First-principles data

Calculations on the (001) surface of K2NiF4-type Ba2RuO4 [I4/mmm] (6.7 Å film) with LDA yield a calculated band gap of 0.00 eV.
Calculations on aluminum substituting for silicon (Al_Si) in B20 cobalt monosilicide (6.25% Al-doped) with PBEsol (remark: doubtful) yield a net spin moment of the cell of 0.244 μB and a largest spin moment on one atom of 0.021 μB.
With PBE, we obtain for the (11-20) surface of BeGeAs2 [P3m1] (5.7 Å film) a work function of 5.28 eV.
With rVV10, we obtain for Mo2S3Se [Pm, no. 6] (remark: doubtful) a mean electron effective mass of 0.70 electron masses.